1. hexagonal ZnO (11-20) on a tetragonal AlGaAs2 (112) [zincblende (110)] substrate: r2SCAN+rVV10 W_sep 1.16 J m⁻², shortest interfacial contact distance 1.81 Å, interface dipole (ID) 0.29 eV
2. Sb (0001) on B-terminated NbB2 (0001) (aluminium diboride type): r2SCAN+rVV10 W_sep 0.92 J m⁻², adhesion work (no more than twice the surface energy of the metal) 0.60 J m⁻², Young contact angle θY 0 degrees, separation between the metal and substrate slabs 2.31 Å
3. In (101) on Mo-terminated SrMoO3 (001) (cubic perovskite type): r2SCAN+rVV10 W_sep 1.14 J m⁻², adhesion work (no more than twice the surface energy of the metal) 1.03 J m⁻², Young contact angle θY 0 degrees, separation between the metal and substrate slabs 2.47 Å
4. P4/nmm ThOTe(001) on Ia-3 Lu2O3(110): r2SCAN+rVV10 W_sep 0.40 J m⁻², shortest interfacial contact distance 3.00 Å, interface dipole (ID) 0.29 eV
5. AlAs/Al0.3125Ga0.6875As on GaAs(001): HSE06 + SOC barrier height for electrons going from AlAs to Al0.3125Ga0.6875As 0.154 eV, barrier height for holes going from AlAs to Al0.3125Ga0.6875As -0.407 eV, calculated band gap Eg of AlAs 1.971 eV, calculated band gap Eg of Al0.3125Ga0.6875As 1.718 eV
6. junction between La0.5Y0.5Al0.75In0.25O3 and LaxY1−xGaO3 (x = 0.5) on LSAT(001): a dielectric-dependent hybrid + SOC (remark: this method failed a lab check: barrier for electrons) barrier height for electrons going from La0.5Y0.5Al0.75In0.25O3 to La0.5Y0.5GaO3 -1.031 eV
7. tetragonal CdSnAs2 (100) on cubic CdS (100), lattice match 2: r2SCAN+rVV10 (remark: not checked against measurements) barrier height for holes going from CdSnAs2 to CdS 0.89 eV, barrier height for electrons going from CdS to CdSnAs2 -0.62 eV
8. β-Al0.5Ga1.5O3/β-Al0.25In0.25Ga1.5O3 on β-Al0.5Ga1.5O3(010): a dielectric-dependent hybrid + SOC barrier height for electrons going from β-Al0.5Ga1.5O3 to β-Al0.25In0.25Ga1.5O3 -0.522 eV, calculated band gap Eg of β-Al0.5Ga1.5O3 5.583 eV, calculated band gap Eg of β-Al0.25In0.25Ga1.5O3 5.059 eV
9. cubic TiN (100)/cubic CaSe (100) Schottky contact: r2SCAN+rVV10 with HSE06 band edges (remark: this method failed a lab check: a barrier's change between two metals on one substrate) ΦBn 0.22 eV, ΦBp 2.63 eV
10. monoclinic As2Te3 (001) on rhombohedral InGaZnO4 (11-20): r2SCAN+rVV10 with HSE06 band edges barrier height for holes going from As2Te3 to InGaZnO4 2.07 eV, barrier height for electrons going from InGaZnO4 to As2Te3 -0.25 eV
11. monoclinic BaBiO3 (10-1) on cubic ZnGa2O4 (110): r2SCAN+rVV10 with HSE06 band edges barrier height for holes going from BaBiO3 to ZnGa2O4 2.07 eV, barrier height for electrons going from ZnGa2O4 to BaBiO3 -1.76 eV
12. ZrSi2/AlN (0001) interface: r2SCAN with HSE06 band edges (remark: this method failed its lab check) ΦBn 2.81 eV, ΦBp 2.80 eV
13. Pm-3m ZrIr3(110) on Pnma Sb2S3(100): r2SCAN+rVV10 (remark: this method failed a lab check: work of separation) W_sep 2.41 J m⁻²
14. Pm-3m LaB6(111) on C2/m As2Te3(100): r2SCAN+rVV10 (remark: this method failed a lab check: work of separation) W_sep 0.38 J m⁻²
15. Rh (001) on VN (001) (rock salt type): r2SCAN+rVV10 W_sep 3.08 J m⁻², adhesion work (no more than twice the surface energy of the metal) 3.08 J m⁻², Young contact angle θY 90 degrees, separation between the metal and substrate slabs 1.82 Å
16. Sc3Si5 on Si(111), with segregated Te: r2SCAN with HSE06 band edges (remark: this method failed its lab check) ΦBn 0.20 eV, ΦBp 0.92 eV
17. In0.5Ga0.5P/GaAs on GaAs0.75P0.25(110): HSE06 + SOC barrier height for electrons going from In0.5Ga0.5P to GaAs -0.140 eV, barrier height for holes going from In0.5Ga0.5P to GaAs -0.466 eV, calculated band gap Eg of In0.5Ga0.5P 1.984 eV, calculated band gap Eg of GaAs 1.378 eV [lab value: the interface of Ga0.5In0.5P with GaAs: valence band offset = 262 meV (GaAs's edge is the higher, film, lattice-matched, from band gap difference of 483 meV minus measured conduction band offset, infrared intersubband absorption); the interface of GaAs with Ga0.5In0.5P: conduction band offset = 0.108 eV (Ga0.5In0.5P's edge is the higher, composition x about 0.5, internal photoemission)]
18. L21 Co2FeGa (111) on an antifluorite Na2O (111) substrate: r2SCAN+rVV10 shortest interfacial contact distance 1.99 Å, interface dipole (ID) 3.75 eV
19. junction between NaNbO3 and LaGaO3 on NaNbO3(001): a dielectric-dependent hybrid + SOC barrier height for holes going from NaNbO3 to LaGaO3 -0.033 eV, calculated band gap Eg of NaNbO3 3.531 eV, calculated band gap Eg of LaGaO3 5.875 eV
20. hexagonal SrTa4O11 (10-12) on orthorhombic CaCl2 (010): r2SCAN+rVV10 with HSE06 band edges barrier height for holes going from SrTa4O11 to CaCl2 -0.09 eV, barrier height for electrons going from CaCl2 to SrTa4O11 -2.22 eV
21. junction between PbZrO3 and SrHfO3 on SrHfO3(001): a dielectric-dependent hybrid + SOC (remark: this method failed a lab check: barrier for electrons) barrier height for electrons going from PbZrO3 to SrHfO3 1.557 eV
22. tetragonal SrGa4 (101) on an orthorhombic LaInO3 (001) substrate: r2SCAN+rVV10 shortest interfacial contact distance 1.90 Å, interface dipole (ID) -1.05 eV
23. a-Al2O3 with a crystalline TiZr metal gate, with 2 O/nm² at the interface: r2SCAN with HSE06 band edges (remark: a learned potential made the glass; doubtful) ΦBp 4.609 eV
24. monolayer Sb2Te2Se stacked on monolayer InSe: HSE06 with r2SCAN's spin-orbit shift calculated band gap Eg of InSe 2.388 eV, calculated band gap Eg of Sb2Te2Se 0.762 eV
25. hexagonal Be (10-10) on a rhombohedral GaBO3 (10-14) substrate: r2SCAN+rVV10 (remark: this method failed a lab check: work of separation) W_sep 1.10 J m⁻²
26. 1L h-BN/Ga (010) interface: r2SCAN+rVV10 with HSE06 band edges ΦBn 3.198 eV, ΦBp 2.423 eV
27. Pd(001) on B-ended Mo2B(001) (CuAl2 structure): r2SCAN+rVV10 W_sep 4.51 J m⁻², adhesion work (no more than twice the surface energy of the metal) 4.20 J m⁻², Young contact angle θY 0 degrees, separation between the metal and substrate slabs 1.27 Å
28. Pm-3m MgAg(111) on P63/mmc WS2(0001): r2SCAN+rVV10 (remark: this method failed a lab check: work of separation) W_sep 0.59 J m⁻²
29. NaCl-type NaH (100) on tetragonal WO3 (001): r2SCAN+rVV10 with HSE06 band edges barrier height for holes going from NaH to WO3 1.49 eV, barrier height for electrons going from WO3 to NaH 4.73 eV
30. tetragonal Ba2ZnN2 (101) on a tetragonal PbTiO3 (100) substrate: r2SCAN+rVV10 W_sep 1.67 J m⁻², shortest interfacial contact distance 1.81 Å, interface dipole (ID) -2.64 eV
31. pyrochlore Bi2Ir2O7 (100) on a eulytine-type Bi4Ge3O12 (100) substrate: r2SCAN+rVV10 (remark: this method failed a lab check: work of separation) W_sep 0.93 J m⁻²
32. ScNi on 3C-SiC(110): r2SCAN with HSE06 band edges (remark: this method failed its lab check) ΦBn 0.31 eV, ΦBp 1.91 eV